Calculated properties

Calculations on orthorhombic SrZn$_2$O$_3$ [Immm] with HSE06 hybrid DFT yield an ε$_∞$ of 3.86, a refraction index of 1.97, a n$_{max}$ − n$_{min}$ of 0.034, a sub-bandgap reflectance of 0.106 and an electronic polarizability of 8.61 Å³ per formula unit.
With r2SCAN meta-GGA, we obtain for tetragonal BaSm$_2$PdO$_5$ [P4/mbm] a lattice vibrational free energy at 50 K of 51 meV/atom, a lattice vibrational free energy at 100 K of 48 meV/atom, a lattice vibrational free energy at 200 K of 35 meV/atom, a lattice vibrational free energy at 298 K of 12 meV/atom, a lattice vibrational free energy at 600 K of -96 meV/atom and a lattice vibrational free energy at 1000 K of -296 meV/atom.
With r2SCAN meta-GGA, we obtain for orthorhombic AuP [Imma] a Fröhlich polaron binding energy E$_p$ (hole) of 0.3 meV and an electron polaron binding energy (Fröhlich model) of 0.3 meV.
With r2SCAN meta-GGA, we obtain for monoclinic CaGa$_2$O$_4$ [P2$_1$/c] a static relative permittivity of 10.5. As measured, CaGa2O4 (phase not stated) has a static permittivity of 10.6 (ceramic, microwave frequency, sintered at 1275 C).